DFT results

At the r2SCAN molecular dynamics level, the recoil ejection of N from the surface of (110)-oriented copper with 8.4 × 10¹⁴ nitrogen atoms/cm² added to its bare surface (0.72 nm² slab at 0 K, outermost N launched along the outward normal, 4 bonds to substrate Cu) (remark: not checked against measurements) shows an outward kinetic energy left to the N once it has escaped (estimated after a recoil of 6.308 eV) of 0.44 eV and an outward kinetic energy left to the N once it has escaped (estimated after a recoil of 7.952 eV) of 2.27 eV.